{"formula": "TiCoNiSi6", "sg": "P3m1", "case": "neutral Ti vacancy, 36-atom cell", "xc": "DFT-LDA", "density of states within about 0.4 eV of the Fermi energy [states/eV per atom]": 0.312}
{"formula": "ScAgP2S6", "sg": "P-31c", "case": "two-dimensional (2D) nanosheet, 1-layer-thick film", "xc": "PBE+D3(BJ)", "average nearest-neighbor distance ⟨dNN⟩ [Å]": 2.164, "thickness between the outermost atoms [Å]": 3.368, "unit cell dimension a [Å]": 6.125}
{"formula": "Ru2Pt", "sg": "Immm", "case": "(001) surface, 16.5 Å film", "xc": "DFT (PBE)", "density of states within about 0.2 eV of the Fermi energy [states/eV per atom]": 1.345}
{"formula": "Cu2InGaO4", "sg": "P-3m1", "xc": "DFT (PBEsol)", "computed largest spacing between adjacent energy levels near the Fermi level [eV]": 0.305, "computed energy gap between occupied and unoccupied states [eV]": 0.305}
{"formula": "(1 0 0) α-cristobalite-like CO2 surface", "case": "4.0 Å slab", "xc": "HSE06@PBE", "computed energy band gap [eV]": 6.92}
{"formula": "Ba2LaTaO6", "sg": "R-3", "xc": "HSE06 hybrid DFT", "computed largest spacing between adjacent energy levels near the Fermi level [eV]": 5.159, "computed energy gap between occupied and unoccupied states [eV]": 5.159}
{"formula": "Ti3WCN", "sg": "C2", "xc": "DFT (PBE)", "unit cell dimension a [Å]": 5.958, "unit cell dimension b [Å]": 8.707, "unit-cell parameter c [Å]": 4.144, "density [g/cm^3]": 7.594, "average nearest-neighbor distance ⟨dNN⟩ [Å]": 2.052, "mean interatomic distance between tungsten and its 3 nearest neighbouring atoms [Å]": 2.067}
{"formula": "(11-20) Cu2GaAlO4 surface", "sg": "P-3m1", "case": "4.4 Å slab", "xc": "DFT (PBEsol)", "valence band maximum below the vacuum level [eV]": 4.71}
{"formula": "Si7Ge", "sg": "P-43m", "xc": "PBE0", "remark": "doubtful: it includes the strain energy of another functional's geometry", "mixing energy relative to Ge and Si in the Fd-3m structure [meV per atom]": 5.637}
{"formula": "(1 1 0) chalcopyrite CuInSe2 surface", "sg": "I-42d", "case": "8.2 Å slab", "xc": "DFT (PBE)", "remark": "doubtful: it includes the strain energy of another functional's geometry", "surface energy σ [J m⁻²]": 0.39}
{"formula": "Mg2Zn3O5", "sg": "R3m", "case": "neutral Mg-site vacancy (site 2 of 2), 30-site supercell", "xc": "DFT (PBE)", "average nearest-neighbor outward relaxation at the defect site [Å]": 0.262, "maximum host-atom displacement Δr_max [Å]": 0.284}
{"formula": "AlB3N2P2", "sg": "P21/m", "xc": "PET-MAD-S 1.6+D3(BJ) (machine-learned potential)", "bulk modulus K [GPa]": 52}
{"formula": "ScInAlN3", "sg": "P3m1", "case": "neutral Al vacancy, 24-atom cell", "xc": "r2SCAN meta-GGA", "remark": "doubtful: the moment doesn't fit the electron count, so bands are partly filled on this k-mesh", "net spin magnetic moment per cell [μB]": 2.416, "maximum local spin moment [μB]": 0.399}
{"formula": "(11-20) Al4P2AsSb surface", "sg": "R3m", "case": "10.1 Å slab", "xc": "HSE06 hybrid DFT", "computed smallest direct gap [eV]": 1.469}
{"formula": "Ti2N2ClBr", "case": "neutral Br-on-Cl antisite in a sheet, 24-site supercell", "xc": "DFT (PBE)", "computed largest spacing between adjacent energy levels near the Fermi level [eV]": 0.588, "computed energy gap between occupied and unoccupied states [eV]": 0.588}
{"formula": "W2TiVO8", "sg": "Cmmm", "xc": "DFT (PBE)", "remark": "doubtful", "volume [Å3/atom]": 10.9}